triclinic Cd5Mn2Fe8Ga6S28 in P1 by r2SCAN meta-GGA => bulk modulus B0 39 GPa
monoclinic ScTi9Te12 in C2/m by DFT (PBEsol) => bulk modulus B0 71 GPa
triclinic Cr3Si4O12 in P1 by r²SCAN+U+rVV10 => bulk modulus B0 71 GPa
FeMo2O4 in I41/amd by r²SCAN+U => bulk modulus B0 147 GPa
BaPd2Si2 in I4/mmm by r2SCAN meta-GGA => bulk modulus B0 55 GPa
rhombohedral Y2Fe8Os3Be6 in R-3m by r2SCAN meta-GGA => bulk modulus B0 140 GPa
tetragonal MnCrNbO6 in P42nm by r²SCAN+U => bulk modulus B0 231 GPa
orthorhombic TaRhCu in Pnma by r2SCAN meta-GGA => bulk modulus B0 227 GPa
hexagonal WOs3 in P63/mmc by r2SCAN meta-GGA => bulk modulus B0 399 GPa
tetragonal MnGaAs2 in I-42d by r2SCAN meta-GGA => bulk modulus B0 64 GPa
orthorhombic Pt2Al3Si in Cmc21 by r2SCAN meta-GGA => bulk modulus B0 155 GPa
rhombohedral KYO2 in R-3m by r²SCAN+rVV10 => bulk modulus B0 92 GPa
monoclinic LiFeSe2 in Cm by r²SCAN+rVV10 => bulk modulus B0 38 GPa
orthorhombic TcMn6Os in Amm2 by r2SCAN meta-GGA => bulk modulus B0 129 GPa
trigonal Mg2Si3(BF4)4F12 in P3 by r2SCAN meta-GGA => bulk modulus B0 11 GPa
rhombohedral VMoO3 in R3c by r²SCAN+U => bulk modulus B0 205 GPa
orthorhombic Co2PdAuGe2 in Amm2 by r2SCAN meta-GGA => bulk modulus B0 141 GPa
orthorhombic CoIBr in I212121 by r²SCAN+rVV10 => bulk modulus B0 14 GPa
tetragonal KMnSb in P4/nmm by r²SCAN+rVV10 => bulk modulus B0 28 GPa
cubic ZrAuAl in F-43m by r2SCAN meta-GGA => bulk modulus B0 128 GPa
triclinic Ti6Ni5Ga in P-1 by r2SCAN meta-GGA => bulk modulus B0 156 GPa
β-MgMoO4 in C2/m by r2SCAN meta-GGA => bulk modulus B0 94 GPa
Ni2VGa in Fm-3m by r2SCAN meta-GGA => bulk modulus B0 206 GPa
monoclinic CoFe3V2O10 in P21/c by r²SCAN+U => bulk modulus B0 101 GPa
La4NiTi2N7 in Immm by r2SCAN meta-GGA => bulk modulus B0 148 GPa
Cu in Fm-3m by r2SCAN meta-GGA => bulk modulus B0 163 GPa; vs measured: bulk modulus 142 GPa (0 K)
cubic VSi in P213 by r2SCAN meta-GGA => bulk modulus B0 189 GPa
wurtzite InSb by r²SCAN+rVV10 => bulk modulus B0 46 GPa; vs measured: InSb (zincblende, F-43m): bulk modulus 47 GPa
rhombohedral Cd2AlAsS2 in R3m by r²SCAN+rVV10 => bulk modulus B0 67 GPa
rhombohedral Zr3TaN4 in R-3m by r2SCAN meta-GGA => bulk modulus B0 283 GPa
NaHgAs in P63mc by r²SCAN+rVV10 => bulk modulus B0 49 GPa
Hf3Mn4Ni9 in P-3m1 by r2SCAN meta-GGA => bulk modulus B0 131 GPa